- SnGeS2Se2 in P21/m, sheet, 1 layer: rVV10 m_h* (harmonic average over directions) 0.709 m_0
- K2PdS2 in Cmc21: TASK (remark: doubtful) m_h* (harmonic average over directions) 1.621 m_0
- monoclinic Pb2CaO2Cl2 in C2/m: vdW-DF2 m_h* (harmonic average over directions) 1.753 m_0
- orthorhombic ZnBeS2 in Pna21: r2SCAN m_h* (harmonic average over directions) 0.579 m_0
- monoclinic Ga4Se3S in C2/m, nanosheet, 3-layer stack: r²SCAN+D3(BJ) m_h* (harmonic average over directions) 5.729 m_0
- triclinic GaInTeS5 in P1: TASK (remark: doubtful) m_h* (harmonic average over directions) 3.200 m_0
- wurtzite AlAs in P63mc: LDA m_h* (harmonic average over directions) 0.284 m_0
- monoclinic AlBa2LiS4 in P21/m: r2SCAN m_h* (harmonic average over directions) 0.816 m_0
- SnSiO4 in P63: r²SCAN-L m_h* (harmonic average over directions) 3.093 m_0
- orthorhombic Ca3PClIBr in Pmmm: PBEsol+D3(BJ) m_h* (harmonic average over directions) 0.317 m_0, arithmetic mean of the Voigt and Reuss shear moduli 26.99 GPa, polycrystalline Young's modulus (Hill) 66.75 GPa, frequency of the highest optical mode at Γ in the computed cell 284.3 1/cm, ν_VRH 0.237, polycrystalline longitudinal elastic wave velocity v_l 4.828 km/s
- tetragonal barium thioaluminate (BaAl2S4) in I422: PBEsol (remark: doubtful) m_h* (harmonic average over directions) 1.135 m_0
- monoclinic SnSrCs2GeSe4 in Cm: PBEsol (remark: doubtful) m_h* (harmonic average over directions) 0.479 m_0
- MgZn2Hg2S3Se2 in C2: r2SCAN m_h* (harmonic average over directions) 0.322 m_0, mixing energy relative to MgZn4S3Se2 and MgHg4S3Se2 in the I-4m2 structure 3.020 meV atom⁻¹
- tetragonal Cu4Sr4SOSe2F4 in I4mm: r2SCAN (remark: doubtful) m_h* (harmonic average over directions) 1.037 m_0
- triclinic Zn2Ba2PSbO in P1: PBEsol (remark: doubtful: it relaxed to a cell whose proportions differ from the given one's by over 8%) m_h* (harmonic average over directions) 0.232 m_0
- monoclinic lead pyrotantalate (Pb2Ta2O7) in C2/m: PBEsol m_h* (harmonic average over directions) 0.739 m_0
- tetragonal Mo2MgCaO8 in P422: SCAN+rVV10 (remark: doubtful) m_h* (harmonic average over directions) 1.815 m_0
- triclinic CuMn2As2O8 in P-1: HSE12 m_h* (harmonic average over directions) 2.304 m_0, highest spin moment of any atom 4.370 Bohr magnetons
- tetragonal Mg2RbCsP2 in P4mm: r2SCAN m_h* (harmonic average over directions) 0.805 m_0, mixing energy relative to CsMgP and RbMgP in the P4/nmm structure 4.387 meV atom⁻¹
- orthorhombic SnPbTe2 in Amm2, nanosheet, 3-layer stack: LDA m_h* (harmonic average over directions) 0.110 m_0
- monoclinic Cu2C2N2SeS in Pm: PBEsol m_h* (harmonic average over directions) 0.558 m_0
- In3Ga3AsP5 in Pm: r2SCAN m_h* (harmonic average over directions) 0.255 m_0, arithmetic mean of the Voigt and Reuss shear moduli 31.23 GPa, polycrystalline Young's modulus (Hill) 81.30 GPa, mixing energy relative to InGaP2 and InGaAs2 in the Cmmm structure 1.745 meV atom⁻¹, ν_VRH 0.302, Vickers hardness H_V from an empirical formula 4.715 GPa
- orthorhombic MgCaN12 in F222: WC (remark: doubtful) m_h* (harmonic average over directions) 2.984 m_0
- tetragonal Zn2CdSeTe2 in I-4m2: PBEsol+D3 m_h* (harmonic average over directions) 0.181 m_0
- K2AuIBr4 in C2/m: vdW-DF-cx (remark: doubtful) m_h* (harmonic average over directions) 0.227 m_0
- Rb5H3Cl2 in C2/m: TASK (remark: doubtful) m_h* (harmonic average over directions) 5.482 m_0
- monoclinic Ga8N2AsP3Sb2 in C2: PBEsol m_h* (harmonic average over directions) 0.235 m_0, mixing energy relative to Ga4NAs2Sb and Ga4NP2Sb in the I-42m structure 1.044 meV atom⁻¹
- trigonal Mg8Hg4TeS7Se4 in P3m1: r2SCAN m_h* (harmonic average over directions) 0.314 m_0
- SnAu2F8 in P-1, sheet, 1 layer: HISS (remark: doubtful) m_h* (harmonic average over directions) 5.572 m_0
- In2AlGa2P3S3 in Pmm2: TASK m_h* (harmonic average over directions) 1.213 m_0
- monoclinic Li2K3CsSb2 in Pm: PBEsol+D3 (remark: doubtful) m_h* (harmonic average over directions) 1.885 m_0
- monoclinic Pt4HfS4Se6 in Cm, nanosheet, 2-layer stack: optB88-vdW m_h* (harmonic average over directions) 0.272 m_0